Simulation summary

According to r2SCAN+rVV10, Pb₂CdO₂Cl₂ (001) (C2/m) (top layer Cl, then Pb, from the bulk band edges) has an E_vac − E_VBM of 5.92 eV. At the HSE06 hybrid DFT level, SrSiS₃ (001) (C2/m) (top layer SrS₃, then 2 Si, from the bulk band edges) shows an E_vac − E_VBM of 5.73 eV. At the r2SCAN+rVV10 level, C₁₆H₂₆Cu₂N₄O₁₂ (010) (P1̄) (top layer H (out of H₂O), then a half-occupied layer of H, C, HO (out of H₂O) and H, from the bulk band edges) shows an E_vac − E_VBM of 4.80 eV. At the r2SCAN meta-GGA level, zirconium nitride fluoride (100) (P2₁/c) (top layer F, then Zr, from the bulk band edges) shows an E_vac − E_VBM of 7.96 eV.